DFT results

Q: What does r²SCAN give for ordered Hf0.5Zr1.5Sb in P-4m2, #115?
A: The 450 nm reflectance is 51 %, the 550 nm reflectance is 51 %, the 633 nm reflectance is 52 % and the 650 nm reflectance is 52 %.

Task: estimate the r2SCAN+rVV10 result for Pd2Ba2As in C2/m, #12.
Answer: 450 nm reflectance 40 %, 550 nm reflectance 41 %, 633 nm reflectance 39 % and 650 nm reflectance 39 %